GGA-PBEsol predicts that a substitutional As atom in C (space group Fd-3m) (in the q = +1 charge state) (remark: from a small supercell, whose images affect the defect strongly) has a distance from As to C (the 4 nearest C) of 1.77 Å and a stretching force constant between As and C (the 4 nearest C) of 29.8 eV/Å².